Relaxed structures from a DFT study of interstitial Ge near the interface of HfO2/SiO2 on Si0.75Ge0.25(001) strained to Si

They can include metastable forms and reference structures, such as a clean host or a free molecule. Learned potentials proposed many of the starting structures, and made any amorphous part.

A periodic cell (Ge23H4Hf33O130Si100, charge +2), relaxed in HSE06:
290
Lattice="10.8885 0 0 0 10.8885 0 1.0626 -0.3853 38.1647" pbc="T T T"
O 2.832 2.758 0.094
O 8.294 8.148 0.129
Si 4.034 3.85 0.242
Si 9.433 9.304 0.215
Si 1.578 1.753 0.348
Si 7.213 6.976 0.415
Si 1.917 7.056 0.439
Si 4.095 9.45 0.43
Si 7.482 1.805 0.507
Si 9.124 3.563 0.508
Ge 2.779 0.09 1.615
Si 5.662 2.777 1.63
Si 0.174 8.179 1.553
Si 8.489 0.062 1.663
Si 3.056 5.483 1.69
Ge 5.603 8.156 1.691
Ge 10.936 2.749 1.784
Ge 8.295 5.384 1.756
Si 4.299 1.383 2.979
Ge 1.533 4.189 3.038
Si 9.788 6.773 3.002
Si 1.511 9.509 3.023
Ge 7.024 9.617 3.014
Si 9.756 1.286 3.199
Si 6.903 4.088 3.156
Si 4.32 6.795 3.156
Si 5.606 0.039 4.405
Ge 2.926 2.73 4.392
Si 8.337 2.71 4.442
Si 2.905 8.191 4.412
Ge 8.397 8.154 4.385
Si 0.193 5.503 4.467
Si 5.644 5.46 4.544
Si 0.24 10.842 4.503
Si 1.579 1.361 5.83
Si 6.971 1.369 5.774
Si 4.249 4.102 5.814
Si 9.72 4.09 5.8
Si 1.555 6.848 5.786
Si 4.278 9.549 5.797
Si 9.733 9.515 5.807
Si 7.029 6.825 5.85
Si 2.958 0.041 7.189
Ge 8.348 0.005 7.156
Ge 5.606 2.715 7.166
Si 11.087 2.731 7.175
Ge 2.898 5.48 7.186
Si 8.401 5.469 7.189
Ge 11.062 8.145 7.198
Si 5.649 8.194 7.186
Si 9.73 1.371 8.542
Si 4.286 1.368 8.604
Si 1.533 4.101 8.563
Ge 6.992 4.118 8.559
Si 4.311 6.82 8.562
Si 9.714 6.794 8.617
Si 7.001 9.535 8.576
Ge 1.565 9.566 8.563
Si 5.685 0.027 9.944
Si 11.028 0.002 9.922
Si 2.942 2.794 9.91
Ge 8.352 2.698 9.963
Si 11.089 5.444 9.96
Si 5.625 5.469 9.955
Ge 2.959 8.175 9.972
Si 8.354 8.184 9.952
Si 1.547 1.395 11.134
Si 9.697 4.114 11.292
Si 1.554 6.804 11.334
Si 6.977 6.832 11.29
Si 4.372 9.561 11.298
Si 6.993 1.339 11.406
Si 4.302 4.113 11.362
Si 9.688 9.543 11.358
Ge 2.955 0.109 12.508
Ge 11.05 2.655 12.545
Si 2.975 5.537 12.704
Ge 8.328 5.481 12.691
Si 11.089 8.18 12.681
Si 8.33 -0.027 12.802
Si 5.652 2.73 12.762
Ge 5.681 8.19 12.755
Ge 1.559 4.074 13.875
Si 1.642 9.593 13.868
Si 4.283 1.329 14.076
Si 9.763 1.314 14.063
Si 6.979 4.105 14.148
Si 9.736 6.853 14.075
Si 4.235 6.909 14.187
Ge 7.03 9.522 14.353
Si 2.635 2.501 15.221
Si 10.909 5.211 15.22
Si 0.544 0.175 15.29
Si 8.703 2.971 15.303
Si 3.256 8.767 15.341
Si 5.842 5.755 15.443
Si 5.048 10.414 15.394
Si 8.248 7.832 15.629
O 1.562 1.376 15.721
O 9.805 4.103 15.772
O 7.061 6.749 15.875
H 0.783 5.815 16.33
O 8.159 2.205 16.638
O 3.058 3.307 16.562
O 11.192 10.242 16.692
H 5.285 -0.046 16.802
O 2.473 8.643 16.808
O 5.13 5.391 16.861
O 8.894 8.071 17.123
Si 1.277 9.358 17.66
Si 7.862 2.713 18.141
Si 2.589 3.384 18.104
O 6.468 3.53 18.069
O 1.068 3.98 18.221
O 10.04 5.913 18.155
Si 5.312 4.638 18.267
Si 9.794 7.499 18.352
O 11.221 8.252 18.366
O 9.223 3.474 18.628
O 2.672 1.905 18.721
O 3.823 4.215 18.778
Si 10.502 4.487 18.786
O 1.966 10.26 18.815
O 7.489 1.482 19.094
O 5.941 5.565 19.443
Si 2.059 0.754 19.647
O 9.028 7.737 19.793
O 11.444 1.26 20.024
O 6.674 10.067 20.117
Si 7.538 0.54 20.385
O 10.716 4.715 20.363
O 9.125 0.24 20.616
O 2.92 0.581 21
Si 6.371 5.176 20.952
Si 10.395 1.02 21.196
O 7.815 4.537 21.256
Si 9.198 7.976 21.384
Hf 6 8.782 21.422
O 5.273 4.148 21.59
O 6.354 6.644 21.665
O 7.062 1.215 21.767
O 3.249 5.759 21.834
O 10.344 8.945 21.795
O 10.034 2.401 22.048
Hf 9.71 4.455 21.962
O 4.163 8.228 22.083
O 9.325 6.565 22.238
O 7.839 8.534 22.189
O 2.837 3.154 22.323
Si 3.884 4.364 22.346
O 1.562 7.709 22.311
O 11.071 0.282 22.477
Si 3.016 7.184 22.537
O 5.432 10.242 22.713
Hf 3.119 1.038 22.898
O 11.272 4.802 23.302
Hf 0.706 9.24 23.281
O 2.606 9.968 23.441
Hf 7.566 6.612 23.465
Hf 6.573 0.846 23.644
O 4.878 1.922 23.713
O 1.588 1.824 23.885
O 3.844 4.583 24.008
O 6.462 4.989 23.998
Hf 10.438 1.547 24.078
O 8.849 4.855 24.107
O 8.404 1.977 24.156
O 3.34 7.194 24.214
O 5.878 7.584 24.221
Hf 1.841 3.833 24.318
Hf 4.455 9.178 24.259
O 11.46 7.834 24.819
Hf 10.424 6.034 24.86
O 8.72 7.43 24.926
O 10.648 10.622 24.887
O 6.222 10.15 25.028
Hf 5.035 5.906 25.149
O 3.711 0.334 25.242
Hf 7.507 3.599 25.168
O 10.997 3.063 25.409
O 1.367 5.483 25.609
O 6.567 1.67 25.672
Hf 4.527 2.19 25.836
O 2.705 3.015 26.055
O 5.587 4.002 26.119
Hf 2.151 7.317 26.154
O 3.706 8.77 26.174
O 6.692 6.271 26.5
O 3.748 6.017 26.679
O 8.626 9.76 26.663
O 9.781 5.993 26.751
Hf 6.857 -0.228 26.862
Hf 8.309 7.568 26.908
Hf 10.542 10.431 26.927
O 1.46 0.778 27.036
O 1.282 9.122 27.032
Hf 3.031 10.475 27.045
O 7.983 3.744 27.076
O 9.934 1.453 27.206
Hf 0.933 2.718 27.283
O 4.682 0.927 27.515
O 6.511 8.84 27.69
Hf 6.506 4.913 28.045
O 1.925 6.892 28.227
O 9.977 7.919 28.177
O 7.252 1.129 28.336
O 10.386 3.902 28.362
Hf 8.87 2.49 28.526
O 2.224 3.794 28.494
Hf 3.374 5.476 28.642
O 4.889 3.701 28.667
O 8.026 6.156 28.707
Hf 9.957 5.852 28.876
O 5.208 6.415 29.006
O 2.772 9.702 29.027
O 10.621 10.316 29.035
Hf 0.827 8.501 29.12
Hf 5.588 1.886 29.331
Hf 5.789 8.346 29.483
O 0.925 1.851 29.564
O 7.283 3.438 29.565
O 5.381 10.452 29.819
O 3.725 1.494 30.064
Hf 2.359 2.962 30.343
O 11.051 6.932 30.285
O 9.256 1.846 30.43
O 7.381 8.234 30.511
O 2.882 5.137 30.562
Hf 10.879 0.465 30.738
Hf 3.579 10.378 30.654
O 9.534 4.613 30.925
O 4.394 8.43 31.026
O 0.926 9.329 31.05
O 5.851 2.47 31.407
Hf 7.925 3.2 31.534
O 1.972 0.776 31.785
O 1.07 3.663 31.83
Si 10.578 4.46 32.127
Si 7.711 8.415 32.071
O 3.515 3.378 32.228
O 7.074 4.897 32.233
Hf 11.14 7.84 32.27
O 9.867 0.052 32.443
O 9.16 7.85 32.374
O 2.411 7.194 32.507
O 7.438 9.94 32.497
Hf 2.494 5.149 32.587
Si 4.834 2.58 32.674
O 7.817 1.693 32.806
O 11.246 5.785 32.764
O 6.497 7.568 32.871
Hf 4.13 7.941 32.93
O 3.281 9.797 32.917
Si 8.402 0.23 33.091
O 4.26 1.11 33.074
Si 2.771 0.433 33.171
O 4.75 5.943 33.183
Si 6.405 5.917 33.235
O 9.789 3.554 33.25
O 5.423 3.298 34.021
O 11.242 8.63 34.118
O 1.935 0.726 34.485
O 2.382 5.178 34.602
O 8.247 0.048 34.718
O 7.211 5.847 34.656
Si 9.989 3.394 34.899
O 11.511 2.839 35.248
O 3.541 7.512 35.166
O 8.79 2.483 35.444
O 9.654 4.881 35.442
O 9.271 7.439 35.419
O 3.471 2.514 35.502
Si 5.096 2.768 35.539
Si 10.743 8.137 35.55
Si 1.951 1.905 35.602
Si 8.513 6.027 35.626
Si 2.342 6.393 35.604
Si 7.801 1.222 35.729
O 6.188 1.56 35.701
O 11.816 6.983 36.015
Ge 4.875 6.954 36.426
O 5.397 3.796 36.788
O 10.794 9.218 36.783
O 1.865 1.213 37.062
O 3.03 5.942 37.055
O 7.87 5.971 37.118
O 8.109 0.752 37.234
H 5.737 9.503 37.282
H 10.688 3.608 37.354
O 4.037 7.894 37.991

A periodic cell (Ge23H4Hf33O130Si100, charge +1, net moment 1 μB), relaxed in HSE06:
290
Lattice="10.8885 0 0 0 10.8885 0 1.0626 -0.3853 38.1647" pbc="T T T"
Si 1.539 2.033 0.192
O 8.258 8.242 0.175
Si 9.48 9.312 0.23
Si 4.034 9.495 0.265
Si 7.175 7.05 0.423
Si 7.5 1.911 0.54
Si 9.113 3.695 0.518
Si 2.041 7.128 0.495
Ge 4.826 4.822 0.907
Ge 2.87 0.331 1.436
Si 0.228 8.227 1.573
Si 8.535 0.148 1.656
Ge 5.554 8.302 1.652
Ge 10.933 2.867 1.775
Ge 8.303 5.509 1.797
Si 5.801 2.881 1.86
Si 3.023 5.743 2.099
Si 1.56 9.735 2.932
Si 4.281 1.509 3.006
Si 9.809 6.893 3.045
Ge 7.017 9.73 2.99
Ge 1.479 4.273 3.143
Si 9.772 1.406 3.211
Si 7.023 4.228 3.314
Si 4.356 7.117 3.346
Si 5.629 0.171 4.415
Ge 8.394 8.285 4.395
Si 0.277 0.083 4.493
Ge 2.93 2.846 4.45
Si 8.433 2.84 4.548
Si 0.179 5.633 4.548
Si 2.908 8.499 4.491
Si 5.672 5.632 4.606
Si 6.996 1.496 5.799
Si 4.27 4.244 5.84
Si 1.581 7.023 5.79
Si 9.757 9.645 5.802
Si 1.589 1.476 5.879
Si 9.763 4.226 5.916
Si 7.061 6.97 5.914
Si 4.306 9.755 5.89
Ge 8.371 0.122 7.175
Si 0.238 2.849 7.247
Ge 5.623 2.844 7.189
Ge 2.913 5.63 7.198
Si 5.664 8.335 7.233
Ge 11.068 8.276 7.219
Si 2.971 0.204 7.273
Si 8.411 5.601 7.261
Si 9.744 1.483 8.58
Si 1.571 4.239 8.601
Ge 6.997 4.237 8.604
Si 4.326 6.944 8.596
Ge 1.574 9.684 8.6
Si 7.028 9.662 8.613
Si 4.309 1.521 8.662
Si 9.737 6.926 8.662
Si 5.702 0.147 9.977
Si 11.036 0.112 9.962
Ge 8.359 2.806 9.997
Si 2.965 2.935 9.962
Si 5.628 5.585 9.997
Si 11.106 5.561 9.993
Ge 2.964 8.284 10.006
Si 8.368 8.303 9.992
Si 1.562 1.513 11.158
Si 9.711 4.221 11.317
Si 6.992 6.942 11.323
Si 4.387 9.668 11.322
Si 7.005 1.446 11.446
Si 4.316 4.231 11.418
Si 1.566 6.909 11.374
Si 9.699 9.651 11.402
Ge 2.965 0.213 12.526
Ge 11.057 2.757 12.573
Si 2.975 5.636 12.75
Ge 8.337 5.577 12.717
Si 11.092 8.274 12.718
Si 8.332 0.07 12.84
Si 5.659 2.828 12.801
Ge 5.688 8.291 12.787
Ge 1.562 4.163 13.918
Si 1.659 9.685 13.881
Si 4.289 1.416 14.106
Si 9.776 1.405 14.088
Si 9.741 6.937 14.112
Si 6.995 4.194 14.175
Si 4.247 6.996 14.215
Ge 7.034 9.614 14.393
Si 2.631 2.571 15.248
Si 0.547 0.244 15.308
Si 8.708 3.048 15.333
Si 10.909 5.292 15.264
Si 3.26 8.843 15.356
Si 5.046 10.5 15.43
Si 5.844 5.825 15.471
Si 8.242 7.908 15.657
O 1.561 1.444 15.752
O 9.806 4.179 15.813
O 7.047 6.834 15.907
H 0.783 5.898 16.372
O 8.145 2.255 16.644
O 3.058 3.362 16.593
O 11.18 10.285 16.692
H 5.275 0.045 16.837
O 2.451 8.672 16.801
O 5.137 5.419 16.879
O 8.891 8.123 17.15
Si 1.261 9.389 17.658
Si 2.571 3.423 18.131
O 6.428 3.518 18.092
Si 7.837 2.723 18.16
O 1.045 4.007 18.228
O 10.026 5.94 18.173
Si 5.298 4.656 18.283
Si 9.782 7.527 18.374
O 11.21 8.286 18.373
O 9.194 3.498 18.639
O 2.66 1.944 18.744
O 3.802 4.262 18.8
Si 10.477 4.509 18.803
O 1.972 10.29 18.793
O 7.483 1.468 19.091
O 5.946 5.573 19.45
Si 2.056 0.769 19.649
O 9.003 7.748 19.802
O 11.436 1.251 20.024
O 6.662 10.036 20.107
Si 7.528 0.508 20.377
O 10.699 4.718 20.376
O 9.119 0.212 20.593
O 2.925 0.555 20.985
Si 6.368 5.15 20.957
Si 10.384 0.989 21.193
O 7.803 4.486 21.235
Si 9.168 7.951 21.401
Hf 5.982 8.747 21.42
O 5.258 4.117 21.566
O 6.36 6.613 21.673
O 7.053 1.168 21.764
O 3.226 5.712 21.815
O 10.324 8.905 21.808
O 10.022 2.366 22.045
Hf 9.69 4.418 21.975
O 4.149 8.171 22.056
O 9.286 6.529 22.227
O 7.816 8.52 22.205
O 2.828 3.102 22.302
Si 3.867 4.319 22.325
O 1.544 7.659 22.3
O 11.059 0.236 22.462
Si 3 7.135 22.526
O 5.401 10.196 22.709
Hf 3.112 0.978 22.893
O 11.265 4.764 23.292
Hf 0.693 9.186 23.289
O 2.591 9.91 23.416
Hf 7.551 6.576 23.485
Hf 6.566 0.781 23.645
O 4.863 1.859 23.699
O 1.578 1.767 23.865
O 3.828 4.537 23.984
O 6.452 4.941 23.969
Hf 10.426 1.485 24.078
O 8.396 1.911 24.138
O 8.84 4.804 24.091
O 3.328 7.145 24.2
O 5.859 7.534 24.225
Hf 1.831 3.777 24.301
Hf 4.431 9.128 24.266
O 11.459 7.769 24.82
Hf 10.417 5.973 24.87
O 8.727 7.374 24.93
O 10.645 10.552 24.867
O 6.224 10.076 25.016
Hf 7.485 3.536 25.145
Hf 5.021 5.841 25.138
O 3.704 0.241 25.227
O 10.986 3.01 25.384
O 6.551 1.602 25.646
O 1.365 5.416 25.605
Hf 4.513 2.11 25.81
O 2.697 2.942 26.022
O 5.572 3.927 26.071
Hf 2.148 7.24 26.167
O 3.702 8.698 26.181
O 6.699 6.184 26.466
O 3.748 5.945 26.675
O 8.629 9.679 26.65
O 9.778 5.916 26.752
Hf 8.305 7.491 26.921
Hf 10.541 10.36 26.919
Hf 6.846 10.54 26.864
O 1.462 0.7 27.004
O 7.98 3.671 27.04
O 1.275 9.04 27.038
Hf 3.016 10.384 27.075
O 9.93 1.384 27.157
Hf 0.921 2.64 27.262
O 4.679 0.83 27.473
O 6.543 8.72 27.698
Hf 6.501 4.838 28.023
O 1.931 6.816 28.232
O 9.962 7.824 28.198
O 7.265 1.052 28.275
O 10.375 3.828 28.331
Hf 8.87 2.416 28.498
O 2.214 3.703 28.456
O 4.881 3.618 28.593
Hf 3.369 5.385 28.652
O 8.004 6.096 28.697
Hf 9.939 5.762 28.895
O 5.214 6.313 29.009
O 10.595 10.233 29.002
Hf 11.688 8.411 29.139
O 2.738 9.63 29.062
Hf 5.573 1.797 29.221
O 0.85 1.765 29.5
O 7.288 3.386 29.511
Hf 5.849 8.224 29.535
O 5.419 10.346 29.721
O 3.711 1.397 29.995
Hf 2.305 2.838 30.297
O 11.059 6.806 30.285
O 9.213 1.755 30.404
O 2.874 4.989 30.547
O 7.456 8.164 30.557
Hf 10.826 0.367 30.728
Hf 3.672 10.265 30.656
O 9.536 4.529 30.884
O 4.493 8.378 31.058
O 11.663 9.221 31.056
O 5.862 2.266 31.237
Hf 7.903 3.103 31.505
O 1.865 0.668 31.689
O 1.047 3.535 31.812
O 3.471 3.187 32.132
Si 10.573 4.361 32.094
Si 7.742 8.315 32.134
O 7.097 4.788 32.239
Hf 11.174 7.709 32.308
Si 4.77 2.306 32.422
O 2.447 7.018 32.413
O 9.849 0.021 32.488
O 9.192 7.753 32.458
Hf 2.519 5.007 32.604
O 7.455 9.835 32.576
O 4.168 0.826 32.782
O 7.774 1.607 32.782
O 11.265 5.648 32.777
O 3.103 9.598 32.818
O 6.515 7.462 32.889
Si 2.629 0.227 33.06
Si 8.38 0.17 33.135
O 4.784 5.785 33.127
Hf 4.112 7.788 33.054
O 9.735 3.477 33.201
Si 6.435 5.818 33.249
O 5.465 2.954 33.709
O 11.407 8.45 34.156
O 1.797 0.531 34.379
O 2.492 5.08 34.633
O 7.31 5.786 34.638
O 8.17 0.052 34.772
Si 9.961 3.333 34.843
O 3.601 7.467 35.008
O 11.471 2.724 35.141
O 3.424 2.211 35.214
Si 4.995 2.655 35.209
O 8.747 2.473 35.426
O 9.704 4.809 35.43
Si 1.871 1.74 35.459
O 9.474 7.328 35.482
Si 8.59 5.986 35.629
Si 2.629 6.336 35.611
Si 10.966 7.985 35.62
Si 7.741 1.248 35.765
O 6.136 1.642 35.767
O 4.98 4.072 35.974
O 1.208 6.901 36.148
O 10.934 9.127 36.807
O 1.815 1.183 36.977
O 7.941 5.992 37.121
O 3.229 5.681 37.173
H 5.729 9.555 37.162
O 8.036 0.859 37.298
H 10.695 3.717 37.362
Si 4.3 4.29 37.417
O 3.406 3.009 37.856
O 3.966 7.97 38.038
